DFT results

Calculations on BaMgB2O5 [C2] with PBEsol yield a static dielectric constant ε0 of 8.
Calculations on Sc2BiAsO6 [R3m] with r2SCAN+D3(BJ) yield a static dielectric constant ε0 of 12.
Calculations on sodium cadmium chloride (Na2CdCl4) [Cmmm] (lattice fixed to that of Na2CdBr4) with PBEsol+D3(BJ) yield a static dielectric constant ε0 of 7.
Calculations on BaSI [Immm] with r2SCAN yield a static dielectric constant ε0 of 7.
With PBEsol, we obtain for tin lead gold chloride (SnPbAuCl7) [P1] (remark: doubtful) a static dielectric constant ε0 of 20.
Calculations on SrCu2O2 [I41/amd] (-2% uniaxial strain along [001]) with r2SCAN+D4 yield a static dielectric constant ε0 of 15.
Calculations on calcium palladium platinum hydride (Ca2PdPtH8) [C2/m] with PBEsol yield a static dielectric constant ε0 of 16.
With PBEsol+D4, we obtain for Al2NP [P-4m2] a static dielectric constant ε0 of 12.
With PBEsol, we obtain for GeHfO3 [R3m] a static dielectric constant ε0 of 15.
With r2SCAN, we obtain for ordered Ga2SeTe1.5S0.5 [P1] (remark: doubtful) a static dielectric constant ε0 of 11.
With PBEsol, we obtain for GaAl3P3N [Pmm2] (remark: doubtful) a static dielectric constant ε0 of 13.
With PBEsol, we obtain for indium niobium oxide (InNbO4) [Pnc2] a static dielectric constant ε0 of 21.